DFT results

wz-GaN:Zn,Hf with 12.5% Zn and 12.5% Hf as percentages of all cation sites, fully relaxed, single Ga36Zn6Hf6N48 SQS by r2SCAN (remark: not checked against measurements) => κ⊥ (static, perpendicular to c, fixed strain) 10.52, κ33 (static, fixed strain) 13.17